According to r²SCAN+rVV10 with HSE06 band edges, a film of Ta(110) on NaCl(001) has an n-type barrier height of 2.09 eV.

According to DFT-r2SCAN, V in Al at 800 K has a volume increase per atom of solute in solid solution of -3.06 Å³.

According to r²SCAN+rVV10, P4/mmm NbIr(110) on F-43m InP(110) (remark: this method failed a lab check: work of separation) has a work of separation per unit area of 3.01 J/m².

According to r²SCAN+rVV10 with HSE06 band edges, ZnGa2O4(100) with a RhTe(10-10) overlayer, lattice match 2 (remark: this method failed a lab check: a barrier's change between two metals on one substrate) has an n-type barrier height of 0.668 eV and a p-type barrier height of 3.75 eV.

According to r²SCAN+rVV10, I4/mmm Y2BiO2(101) on C2/c BiVO4(010) has a shortest interatomic distance across the interface of 2.21 Å and an interface dipole potential step ΔV of -2.96 eV.

At the r²SCAN+rVV10 level, the ZnPdF6(01-12)/Sr3P2O8(01-12) interface, lattice match 2 shows a work of separation per unit area of 0.915 J/m², a shortest interatomic distance across the interface of 1.93 Å and an interface dipole potential step ΔV of 2.03 eV.

According to r²SCAN+rVV10, monolayer α-In2Se3 (tetrahedral In down) on NbC(100) has a rigid work of separation of 0.494 J/m², a monolayer–substrate separation of 3.12 Å, a contact work function of 3.65 eV and a vacuum level change (sheet-covered minus bare surface) of 1.68 eV.

According to r²SCAN+rVV10, the Al(100)/Nb2C(011) interface has a work of separation per unit area of 3.18 J/m², a shortest interatomic distance across the interface of 2.00 Å and a contact potential Vc of 0.470 eV.

At the DFT-r2SCAN level, the a-SiO2/Pd3Pt interface (remark: a learned potential made the glass) shows a gate electrode EWF of 4.79 eV, a work function Φ of the detached electrode of 4.95 eV and an unrelaxed work of adhesion of 0.402 J/m².

According to r²SCAN+rVV10, the PtO2/WSTe vdW heterojunction (remark: unreliable, as it has next to no gap) has an interfacial binding energy (Eb) of 21.0 meV Å⁻² and an interlayer distance d of 3.19 Å.

At the r²SCAN+rVV10 level, the YMg(100)/ferroelectric orthorhombic ZrO2(110) interface (remark: this method failed a lab check: work of separation) shows a work of separation per unit area of 2.56 J/m².

At the HSE06 + spin-orbit coupling level, In0.8125Ga0.1875P/In0.75Ga0.25P0.625Sb0.375 on InP(110) shows a conduction band offset ΔEc (positive if lower in In0.8125Ga0.1875P) of 0.124 eV, a valence band offset ΔEv (positive if lower in In0.75Ga0.25P0.625Sb0.375) of -0.700 eV, a computed Eg(In0.8125Ga0.1875P) of 1.31 eV and a computed Eg(In0.75Ga0.25P0.625Sb0.375) of 0.734 eV.